Computed values

Formula; System; Functional; Remark; Energy change on moving the solute from its most stable bulk Cu site to the most stable segregation site (negative if bound) [eV]
Sc at the Σ5 (001) twist grain boundary in fcc Cu; 1.56 solute atoms per nm²; PBEsol; the same calculation in r2SCAN missed its lab check; -0.63